Relaxed structures from a DFT study of the reaction Al(CH3)2Cl* → Al(CH3)2* + Cl* on Al-terminated Al3Ti(110) precovered with 10.0 Cl per nm²

They can include metastable forms and reference structures, such as a clean host or a free molecule. Learned potentials proposed many of the starting structures, and made any amorphous part.

A slab (Al66Cl14Ti18), relaxed in rev-vdW-DF2 with the first 48 atoms held:
98
Lattice="10.842 0 0 -2.7105 12.9145 0 0 0 25" pbc="T T F"
Al 1.355 2.152 6
Al 4.066 2.152 6
Al 6.776 2.152 6
Al 9.487 2.152 6
Al -1.355 6.457 6
Al 1.355 6.457 6
Al 4.066 6.457 6
Al 6.776 6.457 6
Al -1.355 10.762 6
Al 1.355 10.762 6
Al 4.066 10.762 6
Al 6.776 10.762 6
Al 0 0 7.355
Ti 2.711 0 7.355
Al 5.421 0 7.355
Ti 8.132 0 7.355
Ti 0 4.305 7.355
Al 2.71 4.305 7.355
Ti 5.421 4.305 7.355
Al 8.132 4.305 7.355
Al 0 8.61 7.355
Ti 2.711 8.61 7.355
Al 5.421 8.61 7.355
Ti 8.131 8.61 7.355
Al 1.355 2.152 8.71
Al 4.066 2.152 8.71
Al 6.776 2.152 8.71
Al 9.487 2.152 8.71
Al -1.355 6.457 8.71
Al 1.355 6.457 8.71
Al 4.066 6.457 8.71
Al 6.776 6.457 8.71
Al -1.355 10.762 8.71
Al 1.355 10.762 8.71
Al 4.066 10.762 8.71
Al 6.776 10.762 8.71
Ti 0 0 10.066
Al 2.711 0 10.066
Ti 5.421 0 10.066
Al 8.132 0 10.066
Al 0 4.305 10.066
Ti 2.71 4.305 10.066
Al 5.421 4.305 10.066
Ti 8.132 4.305 10.066
Ti 0 8.61 10.066
Al 2.711 8.61 10.066
Ti 5.421 8.61 10.066
Al 8.131 8.61 10.066
Al -1.39 10.751 11.333
Al 6.754 2.18 11.403
Al 1.358 6.449 11.4
Al 4.065 6.436 11.424
Al 6.769 6.473 11.44
Al 9.469 6.473 11.411
Al 6.788 10.76 11.422
Al 1.375 2.149 11.504
Al 4.077 2.156 11.467
Al 9.477 2.175 11.471
Al 1.341 10.741 11.481
Al 4.082 10.76 11.504
Al -0.001 8.474 12.745
Al 5.447 0.02 12.802
Ti 8.173 0.058 12.779
Ti -0.013 4.335 12.796
Ti 5.409 4.327 12.8
Al 2.692 4.386 12.766
Al 8.109 4.369 12.768
Ti 2.696 8.586 12.793
Al 5.405 8.579 12.794
Ti 8.124 8.601 12.791
Ti 0.022 12.846 12.824
Al -2.671 12.867 12.823
Al -1.024 10.636 13.84
Al 7.069 2.23 14.035
Al 3.398 2.176 14.117
Al 6.413 10.728 14.066
Al 9.476 6.439 14.239
Al 1.346 6.456 14.215
Al 4.052 6.548 14.243
Al 6.767 6.475 14.277
Al 9.466 1.236 14.807
Cl -0.083 3.2 14.898
Al 1.347 11.721 14.854
Cl 2.502 9.731 14.993
Al 4.425 12.312 15.005
Cl 5.29 3.228 15.188
Al 1.762 0.272 15.311
Cl 8.266 9.721 15.29
Cl -0.016 7.392 15.941
Cl 2.705 5.596 15.955
Cl 8.133 5.59 15.985
Cl 5.43 7.344 16.014
Cl 8.052 2.216 16.343
Cl 5.42 10.73 16.303
Cl 2.593 2.112 16.407
Cl 10.671 0.229 16.541
Cl 2.821 12.793 16.491
Cl -0.042 11.519 16.776
